Computed values

[r2SCAN on r2SCAN+rVV10 geometries] Pd(111) (clean surface), C atom (in C3H9Si; bonded to 3 H and Si; one of 3 alike) of reacted SiHMe3 (split into C3H9Si (on Pd) and H (on Pd)), coverage 0.95 per nm² (remark: other products may be lower): atoms-in-molecules (AIM) charge on C in the ground state = -0.78 e, final-state partial charge on C from Bader analysis, including the charge of the core hole = -1.41 e, ΔN_Bader of the adsorbate (core-hole state minus ground state, overestimates charge transfer) = 0.46
[r2SCAN+rVV10] a single P adatom on Os(0001) (remark: not checked against measurements): adatom binding energy relative to the free atom (negative = bound) = -5.849 eV
[HISS] H interstitial near Si3N4 on both polar faces of Al0.25Ga0.75N, 5.7 Å into the amorphous Si3N4 from interface 2, the N face, (000-1), of Al0.25Ga0.75N against Si3N4, bonded to 1 N at charge +1, bonded to 1 Si at charge -1, Fermi level at the VBM of Al0.25Ga0.75N, against H2 molecules (remark: one site in one model; its rebonding leaves an atom further out short of a bond; the H stays a proton, with its electrons on the stack's own atoms; not checked against measurements): ΔH_f (q = 0) = 2.22 eV
[HSE06 on r2SCAN geometries] amorphous ternary oxide containing indium and gallium in a mole ratio of 1 to 5, Ga atom (bonded to 4 O; to 5 O without the defect; 2.09 Å from the defect) at an O vacancy (charge 0; the missing O was bonded to 3 Ga; nearest metals Ga at 1.4 Å, Ga at 1.7 Å, Ga at 2.1 Å, Ga at 3.1 Å and Ga at 3.6 Å) (remark: such values missed their lab check; a learned potential made the glass): ⁷¹Ga quadrupolar coupling constant C_Q = 41.1 MHz
[LC-ωPBE-D3(BJ)/SMD//B3LYP-D4] Si-N scission by H3PO4 (aqueous, H-rich nitride or polysilazane cluster model SiH3-NHSiH3), 3 further explicit waters, etchant at 1 mol/L, associative path (remark: this method missed its lab check; rough, as its top isn't a saddle; ωB97M-V's Si-N barriers are far below those from measured etch rates): Gibbs free energy barrier at 25 °C (largest rise from the reactants or any preceding minimum) = 53.6 kJ mol⁻¹, decadic logarithm of the Eyring–Polanyi rate per bond in s⁻¹ at 25 °C with etchant at 1 mol dm⁻³ = 3.4
[rev-vdW-DF2] reaction AlH(N(CH3)2)* → Al(N(CH3)2)* + H* at aluminum-terminated Ni2Al3(10-11) (remark: this method missed its lab check; an earlier saddle may be higher): activation barrier relative to the adsorbed reactant = 0.53 eV
[PBEsol ΔSCF on r2SCAN+rVV10 geometries] bare β-Si3N4(0001), surface Si atom (bonded to H and 3 N; 0.2 Å below the adsorbate-free surface's top heavy atom) beside reacted H2 (split into H (on N) and H (on Si)), coverage 0.67 per nm² (remark: its lab check passed, but had no case like this; the surface is metastable, as it has a lower form; other products may be lower): Si 2p3/2 binding energy (referenced to the vacuum level of the adsorbate-free surface, calibrated to one measured line) = 106.04 eV, XPS chemical shift of Si 2p3/2 from the substrate component = -0.69 eV
[r2SCAN+rVV10] α-cristobalite SiO2(101) surface with 4.9 single silanol groups per nm², band of the O-H stretch of OH bonded to Zr (the highest in wavenumber of 3 such; one mode per cell) at the reacting site before the step Zr-O-H* + HfCl4 → Zr-O-HfCl3* + HCl (earlier: ZrCl4 binds at O-H and loses Cl as HCl, then H2O replaces the grafted group's Cl with OH, releasing HCl (three times)), 1.6 nm² cell (remark: such values missed their lab check in r2SCAN+rVV10): vibrational frequency in the harmonic approximation = 3917 1/cm, fundamental frequency in the Morse oscillator model = 3732 1/cm, harmonic wavenumber ν̃ of the deuterated analogue (D instead of H) = 2856 1/cm
[LC-ωPBE-D3(BJ)/SMD//B3LYP-D4] HOCl-mediated oxidation of the silicon model compound SiH(SiH3)2–H at the Si–H bond in aqueous solution, 3 further explicit waters, etchant at 1 mol/L, one-step oxidation (remark: this method missed its lab check; only the oxidant's O transfer was searched, and its Cl transfer may be much faster): decadic logarithm of the Eyring–Polanyi rate per bond in s⁻¹ at 25 °C with etchant at 1 mol dm⁻³ = -15.6
[r2SCAN+rVV10] Ge(111) surface with each topmost Ge atom bonded to one H atom, etch step (*Ge)SiF3 + HF(g) + H2O(g) → *GeH + H2O(g) + SiF4(g) (HF breaking the last Si-Ge back bond, with H2O as the proton's relay), 1.25 nm² cell (remark: not checked against measurements): co-adsorption energy of the two reactant molecules (negative if bound) = -0.86 eV
[harmonic transition-state theory on rev-vdW-DF2] reaction SiH2I2* → SiH2I* + I* on Si-terminated PtSi(011) (axes b < a < c) precovered with 17.7 Pt per nm², 1.58 nm² cell (remark: this method missed its lab check on clean surfaces' barriers; the saddle is mainly another motion than the bond's breaking; further bonds break past the saddle): log10 of the reaction probability per incident gas molecule at 300 °C = 0.0
[optB88-vdW//rev-vdW-DF2] Rh(100) slab with a SiCl adsorbate layer, 1.16 nm² cell (remark: lies above a mixture of thinner and denser layers in rev-vdW-DF2): Ē_f per adsorbate (θ = 3.4 nm⁻², zero of energy: SiH4(g), HCl(g), H2(g)) = -3.55 eV, Ē_f per adsorbate (θ = 5.2 nm⁻², zero of energy: SiH4(g), HCl(g), H2(g)) = -3.59 eV